First-principles data

Q: What does rVV10 give for CH3F2NOS (P-1) (+1% biaxial strain in the (100) plane)?
A: The V/N is 11.3 Å^3/atom.

Task: estimate the r²SCAN result for PbPd₇P₂ (I4/mmm) (+1.2% isotropic strain within the (001) plane).
Answer: E_strain 3.806 meV/atom and average in-plane stress (tensile positive) 3.133 GPa

Q: What does LDA give for CuCrNb₄B₄ (P4/m)?
A: The ΔHf is -0.62 eV atom⁻¹.

Q: What does r²SCAN give for ordered Cu₅Al₀.₅In₀.₅ (P6̄2m) (-1% isotropic strain within the (0001) plane)?
A: The ε⊥ (normal to the (0001) plane) is 0.654 %.

Q: What does MACE-MPA-0 (machine-learned potential) give for Ti₅C₄N (Immm) (+2.25% isotropic strain within the (010) plane)?
A: The E_strain is 19.65 meV/atom and the average in-plane stress (tensile positive) is 13.12 GPa.

Task: estimate the PBEsol result for CuNa₂SbS₄ (Amm2) (remark: doubtful: it relaxed to a cell whose proportions differ from the given one's by over 8%).
Answer: V/N 24.8 Å^3/atom

Task: estimate the LDA result for MgGa2Te4 (Ama2) (remark: doubtful: it includes the strain energy of another functional's geometry).
Answer: ΔHf -0.39 eV atom⁻¹

Task: estimate the PET-MAD-S 1.6 (machine-learned potential) result for TiAg3 (P4/nmm).
Answer: V/N 17.3 Å^3/atom

Q: What does PBEsol give for ZnCu₂CrN (P4/mmm)?
A: The polycrystalline transverse sound velocity is 3.103 km s⁻¹ and the Debye temperature from elastic constants is 461.1 K.

Task: estimate the optB88-vdW result for Co3Pt4Cu (P4/mmm).
Answer: density of states within about 0.2 eV of the Fermi energy 1.007 states/eV per atom, spin polarization P close to the Fermi level -59.47 % and largest atomic spin magnetic moment 1.837 μ_B

Task: estimate the r²SCAN+rVV10 result for InCuSc₂O₅ (P3m1).
Answer: D_calc 5.290 g/cm³, ⟨dNN⟩ 2.089 angstrom, a-axis lattice constant 3.253 angstrom, unit cell dimension c 11.93 angstrom and average nearest-neighbor distance at the 3-coordinate In site 2.112 angstrom

Task: estimate the PBEsol+DMFT result for AlCoIrMn (P4/nmm) (uniaxial strain ε = +2.4% along [001]).
Answer: largest paramagnetic-state d-shell local moment at long times 3.479 μ_B and largest instantaneous d-shell magnetic moment 3.661 μ_B

Q: What does LDA (VWN) give for Li₃ClI₂ (Imm2)?
A: The calculated direct band gap is 3.958 eV.

Task: estimate the LDA result for CI4 (I-42m) (-1.6% uniaxial strain along [110]).
Answer: V/N 32.3 Å^3/atom

Q: What does HSE06 give for InCu₃AuNi (P6̄m2)?
A: The density of states within about 0.2 eV of the Fermi energy is 0.260 states/eV per atom.

Task: estimate the HSE06 result for Zr₂GeSb₃ (P4̄m2) (remark: doubtful: it includes the strain energy of another functional's geometry).
Answer: ΔHf -0.69 eV atom⁻¹

Q: What does SevenNet-0+D3(BJ) (machine-learned potential) give for vanadyl arsenate (P4/nmm)?
A: The arithmetic mean of the Voigt and Reuss shear moduli is 23.09 GPa, the E_Hill is 58.24 GPa, the elastic constant C11 is 188.8 GPa, the elastic constant C12 is 59.56 GPa, the elastic constant C13 is 15.86 GPa and the elastic constant C33 is 17.11 GPa.

Task: estimate the r²SCAN result for CuV2O6 (P-1) (+2% uniaxial strain along [001], other dimensions held).
Answer: total magnetic moment per atom 0.11 μ_B/atom

Task: estimate the HSE06 result for TiPdAu6 (C2/m) (remark: doubtful: it includes the strain energy of another functional's geometry).
Answer: ΔHf -0.19 eV atom⁻¹

Task: estimate the vdW-DF-C09 result for Cu₅NiIr₄ (P3m1).
Answer: density of states within about 0.2 eV of the Fermi energy 0.956 states/eV per atom, spin polarization P close to the Fermi level -4.13 % and largest atomic spin magnetic moment 0.448 μ_B

Q: What does PBEsol give for PdSrSe (I4₁md) (lattice parameters set to SrPdTe values)?
A: The calculated band gap is 0.00 eV.

Task: estimate the PBEsol+DMFT result for W₄TiTa (C2/m) (uniaxial strain ε = -1.6% along [010]).
Answer: largest paramagnetic-state d-shell local moment at long times 0.091 μ_B, largest instantaneous d-shell magnetic moment 1.586 μ_B and quasiparticle mass enhancement 1.029

Task: estimate the MGGAC result for Al₂SSe₂ (I4₁md).
Answer: me* 0.43 m_0

Q: What does HSE06 give for AgScSrTe₃ (C2/m)?
A: The calculated direct band gap is 1.064 eV.